Simulation summary

* Ti2Nb3Ru5 (100) surface in C2/m, 12.9 Å film: HSE06 hybrid DFT calculated bandgap energy 0.0 eV